HfZrInAl (#99) (on the lattice of HfTiInAl) was studied in r2SCAN (remark: doubtful), where its resistivity times mean free path, ρλ (along c) equals 32.18 10⁻¹⁶ Ω m².
Within r2SCAN, La2Ni2GaAs (P-6m2) is found to have a resistivity times mean free path, ρλ (along c) of 25.41 10⁻¹⁶ Ω m².
Within r2SCAN, Ti4IrAg (#123) is found to have a resistivity times mean free path, ρλ (along c) of 27.12 10⁻¹⁶ Ω m².
Within r2SCAN, TiW5 (#164) is found to have a resistivity times mean free path, ρλ (along c) of 10.64 10⁻¹⁶ Ω m².
Cd3Zr (P4/mmm) was studied in r2SCAN (remark: doubtful), where its resistivity times mean free path, ρλ (along c) equals 18.19 10⁻¹⁶ Ω m².
RhCu5 (#155) was studied in r2SCAN, where its resistivity times mean free path, ρλ (along c) equals 11.41 10⁻¹⁶ Ω m².
Within PBEsol, CaPt2GaGe (#107) is found to have a resistivity times mean free path, ρλ (along c) of 15.93 10⁻¹⁶ Ω m².
CdAg3 (#187) was studied in r2SCAN, where its resistivity times mean free path, ρλ (along c) equals 9.218 10⁻¹⁶ Ω m².
Within PBEsol, ScAu5 (#189) is found to have a resistivity times mean free path, ρλ (along c) of 9.451 10⁻¹⁶ Ω m², a Poisson's ratio (Hill average) of 0.385, a longitudinal speed of sound in a polycrystal of 3.528 km/s, a transverse speed of sound in a polycrystal of 1.527 km/s and an elastic Debye temperature of 198.4 K.
Within r2SCAN, CaTiIr2Ge (I-4m2) is found to have a resistivity times mean free path, ρλ (along c) of 15.59 10⁻¹⁶ Ω m².
Within r2SCAN, Sr2CaAl3 (#123) (on the lattice of Sr2CaMg3) is found to have a resistivity times mean free path, ρλ (along c) of 20.37 10⁻¹⁶ Ω m².
Within PBEsol, AgLa2Y (#119) (on the lattice of MgLa2Y) is found to have a resistivity times mean free path, ρλ (along c) of 11.97 10⁻¹⁶ Ω m².
Pd2AgSn (#123) was studied in r2SCAN, where its resistivity times mean free path, ρλ (along c) equals 10.94 10⁻¹⁶ Ω m².
Within PBEsol, Mg2ZnCu3 (#166) is found to have a resistivity times mean free path, ρλ (along c) of 7.550 10⁻¹⁶ Ω m².
Within PBEsol, YAu2Ga2 (#139) is found to have a resistivity times mean free path, ρλ (along c) of 17.31 10⁻¹⁶ Ω m².
Within PBEsol, SrRhSb (#194) is found to have a resistivity times mean free path, ρλ (along c) of 30.56 10⁻¹⁶ Ω m².
Within r2SCAN, La2Cu2GeAl (#187) is found to have a resistivity times mean free path, ρλ (along c) of 59.69 10⁻¹⁶ Ω m².
Pd2In (#160) was studied in r²SCAN+D3(BJ)-ATM, where its resistivity times mean free path, ρλ (along c) equals 12.00 10⁻¹⁶ Ω m².
Within r2SCAN, MgLaPt (P4/nmm) is found to have a resistivity times mean free path, ρλ (along c) of 30.46 10⁻¹⁶ Ω m².
Sr4PtAu (#123) was studied in PBEsol (remark: doubtful), where its resistivity times mean free path, ρλ (along c) equals 23.33 10⁻¹⁶ Ω m².
Within PBEsol, LaCoGe3 (#107) is found to have a resistivity times mean free path, ρλ (along c) of 17.62 10⁻¹⁶ Ω m².
Within r2SCAN, WCu5 (#155) (remark: doubtful: the cells may be in different spin or electronic states, so their differences needn't come from the stated change) is found to have a resistivity times mean free path, ρλ (along c) of 24.38 10⁻¹⁶ Ω m².
Within r2SCAN, LaNi2Mg (#166) (on the lattice of LaNi2In) is found to have a resistivity times mean free path, ρλ (along c) of 28.47 10⁻¹⁶ Ω m².
Within r2SCAN, NiIr5 (#187) is found to have a resistivity times mean free path, ρλ (along c) of 6.577 10⁻¹⁶ Ω m².